Calculated properties

indium gallium zinc oxide (ZnInGaO4) [R3m, rhombohedral], Ca on the Zn site (CaZn), ordered structure, neutral defects, concentration 1 × 10²⁰ cm⁻³, directionally averaged
functional: HSE06 (partly with r2SCAN force constants) + T-matrix and Boltzmann transport
remark: the same calculation in r2SCAN missed its lab check; the real, disordered material conducts heat much less well
κL (300 K, defect mass perturbation only): 24.8 W/(m K)
lattice thermal conductivity κL at 300 K including only the force-constant perturbation of the defect: 22.5 W/(m K)

OH-terminated amorphous TiO2 (4.1 OH nm⁻²), H2 adsorbed on a full inhibitor layer of butanethiol (bound by BuSH + OH* → C4H9S* + H2O; 2.7 per nm²), A = 1.46 nm², P = 10 Pa
functional: transition-state theory on ωB97M-V//r2SCAN+rVV10
remark: r2SCAN+rVV10 missed its lab check on layers' densities and losses; one patch of a glass that a learned potential made
log10 θeq of the intact molecule at 250 °C, neglecting reactions: -7.5

aqueous conversion of [Cu(C2F3O2)(H2O)3] (distorted tetrahedral, singlet, ligand bound by 1 carboxyl O) to [Cu(C2F3O2)(H2O)] (linear, singlet, ligand bound by 1 carboxyl O), balanced by liquid water; ligand, in any protonation state: trifluoroacetate
functional: ωB97M-V/SMD//B3LYP-D4 with no outer waters
remark: not checked against measurements
standard Gibbs energy change at 25 °C: -14.1 kJ/mol

gaseous Se(OEt), name: ethoxoselenium
functional: B2GP-PLYP-D3(BJ)//ωB97X-D3(BJ)
remark: not checked against measurements
VIE: 8.67 eV
adiabatic IP: 8.47 eV
VEA: 1.51 eV
adiabatic electron affinity EA_ad: 1.78 eV
E(neutral) − E(anion) at the anion's equilibrium geometry: 1.90 eV

gas-phase reaction B(NiPr2)3 → BH(NiPr2)2 + iPrN=CMe2
functional: ωB97M-V//PBE0-D3(BJ)
remark: not checked against measurements
one-step enthalpic barrier at 298 K: 252.4 kJ/mol
ΔG‡ (298 K, 1 bar), one step: 250 kJ/mol
ΔG‡ (500 K, 1 bar), one step: 248 kJ/mol
ΔG‡ (700 K, 1 bar), one step: 245 kJ/mol

vanadium on B's site in free-standing monolayer h-BN
functional: dielectric-dependent range-separated hybrid r2SCAN
q at EF = E_VBM + Eg/2: 0.00 e
stable charge state, max.: 1 e
smallest stable q (signed): -1 e

reaction NiCp2* → Ni(cyclo[CCHCHCHCH])(Cp)* + H* on Ni/Si-terminated NiSi(111)
functional: r2SCAN+rVV10//rev-vdW-DF2
remark: this method puts whole depositions too far uphill
ΔE_rxn (species adsorbed separately): -1.97 eV

Cu(111) (clean surface), reaction [C5H7O2]* + Ta(NMe2)5 → NMe2* + [C5H7O2]Ta(NMe2)4* (Ta(NMe2)5 = pentakis(dimethylamido)tantalum) at a full inhibitor layer of acetylacetone (enol) (bound by Hacac → C5H7O2* + ½ H2; 2.7 per nm²), A = 1.48 nm², P = 10 Pa
functional: transition-state theory on optB88-vdW//r2SCAN+rVV10
remark: not checked against measurements; a product has no bond to the surface, and might desorb; from a constrained structure, not a true saddle; with estimated vibrations
log10 of the net turnover frequency in s⁻¹ at 150 °C, neglecting competing reactions: -8.7
log10 of the net turnover frequency in s⁻¹ at 250 °C, neglecting competing reactions: -7.4
log10 of the net turnover frequency in s⁻¹ at 350 °C, neglecting competing reactions: -6.4

bare Si(001)-(2×1) surface, biaxial strain −3.0%, reaction SiH2Cl2(g) → SiHCl2* + H* (dissociative adsorption) at the two atoms of one dimer (bare Si and bare Si), A = 2.22 nm² per surface cell
functional: transition-state theory on rev-vdW-DF2//r2SCAN+rVV10
remark: r2SCAN+rVV10 missed its lab check on barriers
log10 of the rate constant in s⁻¹ from the adsorbed state at 800 °C: 10.2
log10 of the rate constant in s⁻¹ from the adsorbed state at 1000 °C: 10.5

a-In-Ga-Zn-O (In:Ga:Zn = 2:1:3) containing an O_i defect, at a site where it rests at charge 0 as a peroxide ion, with O bonded to In at 2.16 Å, In at 2.25 Å, In at 2.29 Å, and O bonded to Zn at 2.07 Å, Zn at 2.10 Å
functional: DD-PBE0
remark: a learned potential made the glass; not checked against measurements, and a related check on crystals missed; a single hole may be bound too weakly; one site in one model; a lower form of another sort isn't counted
(1−/0) thermodynamic transition level below the conduction band edge: 0.64 eV
(1−/0) thermodynamic transition level above the valence band edge: 2.37 eV

α-cristobalite SiO2(101) with 4.9 single silanols per nm², reaction O-H* + SiH2(NHtBu)2 → O-SiH2(NHtBu)* + tBuNH2 (first ligand exchange), 1.63 nm² cell
functional: HSE06-D3(BJ)//r2SCAN+rVV10
remark: r2SCAN+rVV10 missed its lab check on barriers
activation energy from the adsorbed state: 0.39 eV
TS energy vs. separated reactants: -0.82 eV
reverse activation energy from the adsorbed products: 0.95 eV
overall activation energy, largest rise from any state to a later one, with desorption included: 0.52 eV

gaseous Zr(CH2SiMe3)Cl3, name: trichloro(trimethylsilylmethyl)zirconium
functional: ωB97X-D3(BJ)
Zr Hirshfeld charge: 0.64 e
Hirshfeld charge on the trimethylsilylmethyl ligand: -0.09 e
partial charge per Cl atom (Hirshfeld): -0.18 e

isolated Mn adatom on Mo(110)
functional: r2SCAN+rVV10
closest Mo separation at the energetically most favourable adsorption site: 2.61 Å
height above the topmost atom of the clean surface at the most stable adsorption site: 2.06 Å
Bader charge at the lowest-energy site: 0.23 e
adatom local spin magnetic moment, magnitude, by Hirshfeld analysis at the energetically most favorable site: 4.39 Bohr magnetons

N adsorbed on clean Ni(100), coverage 8.3 nm⁻², surface area of 0.96 nm² per cell
functional: r2SCAN+rVV10
remark: from a provisional projection; its electronic state is in doubt
pre-modification mean ICOHP of the Ni-Ni back bonds that survive, at surface Ni that becomes bonded to 2 added N: -1.15 eV
mean ICOHP of the intact Ni–Ni back bonds after modification, for surface Ni bonded to 2 added N: -0.75 eV

beta-Ga2O3 [C2/m], interstitial O next to interstitial O, charge +1, spin 1/2, about C1 symmetry, nucleus: O with 1 O at 1.43 Å and 2 Ga at 1.89 to 1.94 Å, 2.46 Å from the atom with the most spin
functional: HSE06
remark: this charge is never the stable one
isotropic ¹⁷O HFCC: -2.46 MHz
anisotropic part b of the ¹⁷O hyperfine interaction (A∥ = a_iso + 2b): -2.95 MHz
CQ(¹⁷O): -15.4 MHz
quadrupolar asymmetry parameter ηQ: 0.33
∫(ρ↑ − ρ↓) dV over the atom's Voronoi cell: 0.013 electrons
site-projected net spin of p character (PAW sphere): 0.012 electrons

gas-phase dissociative electron attachment e⁻ + MoO2Cl(OiPr) → MoO2Cl⁻ + OiPr
functional: ωB97M-V//ωB97X-D3(BJ)
remark: not checked against measurements; a ground state's spin is unsure
thermodynamic threshold energy at 0 K: 1.63 eV

a-SiCN:H with 39 at.% H (modeled as Si36N22C28H54), reaction Si-C + H2 → Si-H + H-C of one molecule with one Si-C bond, Si–C scission at a site chosen as representative, 1.85 Å bond, target Si bound to 1 H, 1 N and 2 C, leaving-group C to 1 H and 3 Si at 106°, 110° and 116° to the cleaved bond
functional: r2SCAN+rVV10
remark: this method missed its lab check on reaction energies; the glass is a bond-switching model
reaction free energy (25 °C, 1 bar of each gas): 2.12 eV
reaction free energy (400 °C, 1 bar of each gas): 2.61 eV
reaction free energy (900 °C, 1 bar of each gas): 3.27 eV

Ta(NH2)F2 on N-terminated ε-TaN(10-11)
functional: rev-vdW-DF2
largest N-H bond length inside the adsorbate: 1.03 Å

lone Ru adatom on the Si-alloyed Co(0001) surface, with Si in 25% of top-layer sites
functional: r2SCAN+rVV10
remark: this method missed its lab check on metal adatoms; the added element's arrangement is assumed
Ead, free-atom reference (negative for exothermic adsorption): -4.433 eV

gas-phase ion-pair formation e⁻ + In(dmp) → In⁻ + dmp⁺ (rearranged) + e⁻, dmp: 3-dimethylaminopropyl
functional: PBE0-D3(BJ)//ωB97X-D3(BJ)
remark: not checked against measurements; an atom's spin-orbit lowering may be too small
thermodynamic threshold energy at 0 K: 7.04 eV

beta-silicon nitride [P63/m, hexagonal], Mg–O complex (MgSi–ON), charge 0, spin 1/2, on the N site with 3 Si at a mean 1.74 Å, about C1 symmetry, nucleus: Si with 4 N at 1.72 to 1.74 Å, 1.74 Å from the atom with the most spin, the lower in isotropic coupling's size of 2 such
functional: r2SCAN on HSE06 geometries
remark: the isotropic part lacks core polarization
isotropic hyperfine interaction with the ²⁹Si nucleus: 26.6 MHz
²⁹Si dipolar hyperfine coupling T (A∥ = a_iso + 2T): 0.39 MHz

TiSi2-type titanium digermanide, r2SCAN-relaxed structure, a < b < c
functional: PBEsol
(ρ₀λ)_a, constant mean free path: 12.7 ×10⁻¹⁶ Ω m²
ρ₀λ product along b (constant mean free path approximation): 14.6 ×10⁻¹⁶ Ω m²
ρ₀λ product along c (constant mean free path approximation): 15.4 ×10⁻¹⁶ Ω m²
product of bulk resistivity and electron mean free path ρ0λ (constant λ, conductivity averaged over directions): 14.1 ×10⁻¹⁶ Ω m²

second transition state in the aqueous cleavage of the Si-N bond of Si(NH2)2-NH in the ring Si(NH2)2NH(SiH2NH) (a cluster model of silicon nitride) by HF with H3O⁺, 3 further explicit waters, etchant at 1 mol/L, its parts already together, associative path; at this point: H transfer
functional: B3LYP-D4/C-PCM
r(Si–N_leaving): 1.822 Å
magnitude of the imaginary vibrational frequency: 346 cm⁻¹

Re(0001) at a terrace loading of 8.6 O/nm², etch step *ReO2 + *O → ReO3(g) (the Re is an adatom, and takes O from the terrace), surface area of 1.05 nm² per cell
functional: r2SCAN+rVV10
remark: the open-shell product is less sure
ZPE(separated products) − ZPE(reactants): -0.04 eV

anatase polymorph of TiO2 with 1 O-site vacancy and substitution of 1 Ti by Pb per 12 formula units, lowest-energy config. found, stress σ = 0, s.g. P1, ideal anatase axes a ≤ b
functional: r2SCAN+rVV10
remark: not checked against measurements; the anatase cell is partly reconstructed; includes local shifts around the defects
mean polar displacement Δ_Ti along a: 0.048 Å
average polar displacement of Ti along b: 0.001 Å
polar displacement parallel to c averaged over titanium sites: 0.045 Å
ionic polarisation (point-charge model, formal valences): 11.9 μC cm⁻²

gas-phase reaction Lu(OMe)3 → LuH(OMe)2 + HCHO
functional: CCSD(T)//PBE0-D3(BJ)
remark: not checked against measurements
ΔH_298K for the reaction: 251.2 kJ/mol

titanium-doped Hf0.5Zr0.5O2 in the polar Pca2_1 phase, Ti on 6.25% of cation sites, (111) thin film under 0% epitaxial strain, equal biaxial, one Hf15Zr15Ti2O64 SQS supercell, single-domain, Cartesian 1 along the longest lattice vector of the polar cell, 3 along +P with fluorite as the zero of polarization
functional: PBEsol
remark: not checked against measurements
stiffness matrix element C11: 341 GPa
stiffness matrix element C22: 376 GPa
stiffness matrix element C33: 367 GPa
stiffness matrix element C23: 119 GPa
stiffness matrix element C13: 96 GPa
stiffness matrix element C12: 129 GPa

YPtGe [Pnma, orthorhombic], c > a > b
functional: r²SCAN
a-axis length: 7.040 Å
b lattice parameter: 4.352 Å
length of lattice vector c: 7.586 Å

CHCH(O)CHC_ads on iridium (111)
functional: r2SCAN+rVV10//rev-vdW-DF2
remark: the same calculation in rev-vdW-DF2 missed its lab check
E_form (ref. CH4(g), H2O(g), H2(g)): 5.11 eV

bare NiAl(110), Ru atom (in a molecule with no bond to the surface; bonded to 10 C) of intact adsorbed Ru(EtCp)2, coverage 1.08 per nm²
functional: r2SCAN+rVV10
shortest Ru–C bond: 2.17 Å
d_max(Ru–C): 2.20 Å
z coordinate relative to the highest non-hydrogen atom of the slab without adsorbate: 4.3 Å

OSG (SiCOH) with one methyl group per Si atom (modeled as Si22C22O33H66), one CO2 molecule, diffusion bottleneck in a single cell, its center 1.25 Å from the closest atom of the guest-free glass, closest contact d(O–H) = 2.51 Å
functional: PBE0-D3(BJ) on r2SCAN+rVV10 geometries
remark: not checked against measurements; the glass is a bond-switching model; the gas only turns or shifts at the saddle; one of the path's saddles is unconfirmed, so the barrier may be too low
permeation energy barrier ΔE_perm (top of the easiest pathway through the glass, with the free gas as zero): 0.10 eV
Ea for diffusion (highest transition state on the easiest route through the glass vs. the most stable site): 0.44 eV

Rh atom dissolved interstitially in amorphous WN, relaxation started from the biggest holes in the network, averaged over sites
functional: r²SCAN
remark: not checked against measurements; a learned potential made the glass; the glass settled further at some sites
solution energy referenced to bulk Rh: 0.57 eV